r²SCAN+rVV10 gives monoclinic Sr6S5Se (C2/m) a harmonic mean of the directional hole effective masses of 0.540 m_e.
GGA-PBEsol gives RaS2 (C2/c) (remark: doubtful) a harmonic mean of the directional hole effective masses of 1.537 m_e.
GGA-PBEsol predicts that tetragonal Ti2GeO6 (P42/mnm) has a harmonic mean of the directional hole effective masses of 1.819 m_e.
r2SCAN meta-GGA gives tetragonal lithium silver gallium sulfide (LiAgGa2S4) (I-4) (remark: doubtful) a harmonic mean of the directional hole effective masses of 1.795 m_e.
MS-B86bl predicts that triclinic Sb2SnTe4Se (P1) (remark: doubtful) has a harmonic mean of the directional hole effective masses of 0.425 m_e.
vdW-DF-C09 predicts that Cs2PtBi2 (Cmcm) (remark: doubtful) has a harmonic mean of the directional hole effective masses of 1.560 m_e.
r²SCAN+D3(BJ) predicts that monoclinic Ga8Te5SeS2 (Pm) has a harmonic mean of the directional hole effective masses of 0.347 m_e and a ΔH_mix relative to Ga8Te5Se3 (Pm) and Ga8Te5S3 (Pm) of 1.427 meV atom⁻¹.
HSE06 hybrid DFT predicts that tetragonal cesium strontium antimonide (CsSrSb) (P4/nmm) has a harmonic mean of the directional hole effective masses of 1.035 m_e, a G_VRH of 7.55 GPa, an E_Hill of 19.53 GPa, an elastic modulus C11 of 31.56 GPa, an elastic modulus C12 of 4.30 GPa and an elastic modulus C13 of 11.27 GPa.